First-principles data

| crystal | symmetry | method | shear modulus [GPa] | Young's modulus [GPa] | Poisson ratio | density [g/cm³] | hydrostatic bulk modulus [GPa] | universal anisotropy index |
|---|---|---|---|---|---|---|---|---|
| cubic Co1 Cu2 O4 | Fd-3m | r²SCAN+U | 66.0 | 177 | 0.34 | 5.91 | 185 | 0.53 |